Formula & System & Method & Remark & Lowest temperature of the ALD window (scanned from 50 to 400 °C) [°C] \\
\hline
thermal atomic layer deposition of Ir by sequential exposure of Ir(100) to (η⁵-C₅H₅)Ir(η⁴-C₄H₆) and N$_2$H$_4$ & doses: 10 Pa for 2 s then 100 Pa for 10 s, with 5 s purges & a mean-field microkinetic model on optB88-vdW//rev-vdW-DF2 (worse than guessing on published processes) & this model missed its lab check; the model has no sink for the precursor's carbon, so any that stays limits growth; near this end, the cycles swing, perhaps falsely, and their mean is taken & 350 \\